First-principles data

According to DFT (PBEsol), the (110) surface of bcc Fe [Im-3m] (22.0 Å film) (remark: doubtful: it includes the strain energy of another functional's geometry) has a surface energy of 2.88 J/m². When Fe (Im-3m) is measured, the mean surface energy is 2 J/m² (rounded value).

According to PET-OMAD-S (machine-learned potential), ordered Ba0.5Ca0.5Si2(110) surface [C222_1] (6.5 Å film) has a surface energy of 0.65 J/m².

According to r²SCAN+rVV10, HgP4(010) surface [P2_1/c] (10.4 Å film) has a surface energy of 0.85 J/m².

According to DFT (PBE), CdZnNF(11-20) surface [P3m1] (6.8 Å film) (remark: doubtful: it includes the strain energy of another functional's geometry) has a surface energy of 0.53 J/m².

At the DFT (PBEsol) level, alpha-GeTe(11-20) surface (4.2 Å film) shows a surface energy of 0.28 J/m².

According to PET-OMAD-S (machine-learned potential), TiPtSiGe(100) surface [Pmn2_1] (3.7 Å film) has a surface energy of 1.43 J/m².

According to PET-OMAD-S (machine-learned potential), TaReSi4(100) surface [C2/m] (7.9 Å film) has a surface energy of 1.86 J/m².

At the DFT (PBEsol) level, the (11-20) surface of ScNbC2 [R-3m] (9.5 Å film) shows a surface energy of 3.20 J/m².